DFT results

Within r2SCAN meta-GGA, Ac2CrO6 [C2/c] is found to have a formation enthalpy of -3.0 eV per atom.
intermetallic Ti<sub>3</sub>Mn<sub>2</sub>Fe [P4/mmm] was studied in r2SCAN meta-GGA, where its formation enthalpy equals -0.2 eV per atom.
La<sub>6</sub>Bi<sub>3</sub>Te<sub>2</sub>Se [C2/m] was studied in r2SCAN+rVV10, where its formation enthalpy equals -1.6 eV per atom.
Ac2TcO5 [I4/m] was studied in r2SCAN meta-GGA, where its formation enthalpy equals -3.0 eV per atom.
CaMnP4O12 [C2/c] was studied in r2SCAN+U, where its formation enthalpy equals -2.6 eV per atom.
AgSnP<sub>2</sub>Se<sub>6</sub> [C2] was studied in r2SCAN+rVV10, where its formation enthalpy equals -0.2 eV per atom.
Within r2SCAN meta-GGA, intermetallic V<sub>2</sub>PdPt [Cmmm] is found to have a formation enthalpy of -0.4 eV per atom.
Cs<sub>8</sub>Au<sub>4</sub>Br<sub>3</sub>Cl [R-3m] was studied in r2SCAN+rVV10, where its formation enthalpy equals -1.1 eV per atom.
Within r2SCAN+rVV10, TlSnIF<sub>2</sub> [P2<sub>1</sub>/m] is found to have a formation enthalpy of -1.7 eV per atom.
Within r2SCAN+rVV10, the sodium cerium neptunium sulfide Na<sub>2</sub>Ce<sub>2</sub>NpS<sub>6</sub> [C2/m] is found to have a formation enthalpy of -2.0 eV per atom.
Within r2SCAN meta-GGA, Ti3Ir2Pd [P4/mmm] is found to have a formation enthalpy of -0.8 eV per atom.
the potassium rhenium selenide K<sub>2</sub>Re<sub>3</sub>Se<sub>6</sub> [C2/c] was studied in r2SCAN meta-GGA, where its formation enthalpy equals -0.8 eV per atom.